Simulation summary

r2SCAN gives a neutral gold monovacancy (next to 4 Ag and 8 Au) in Au2Ag [I41/amd] (supercell of 24 atoms, under silver-rich conditions) a defect formation energy of 0.5 eV.
TPSS predicts that a neutral hafnium monovacancy in Y2HfP3 [I4/mmm] (30-atom simulation cell) has a density of states within about 0.4 eV of the Fermi level of 0.164 states/eV per atom.